compound, symmetry, case, measured, theory, result
low quartz (silicon dioxide), -, "(0001)-oriented surface, 12.9-Å-thick slab", "bulk SiO2 (α-quartz, P3121): band gap 8.9 eV", PBE0@PBE, computed electronic band gap 6.35 eV
ordered W0.5Mo0.5O2, "Cmmm, no. 65", -, -, PET-OMAD-S (machine-learned potential), mean atomic volume 10.9 Å3/atom
AlN, Fm-3m, "(001) surface, 6.1 Å film", "AlN (P63mc): ionisation energy 9.5 eV (air-exposed epitaxial film, unchanged after sputter and anneal, synchrotron ARUPS)", DFT-PBE, E_vac − E_VBM 4.89 eV
NbSi2Ti, "Immm, no. 71", "Mo_Nb center, substitution level 1/8", -, DFT-PBE, substitution energy 0.42 eV